WC run on Ni2PdIn3 (Cmmm), +2% biaxial strain in the (001) plane finished: volume = 18.6 A^3/atom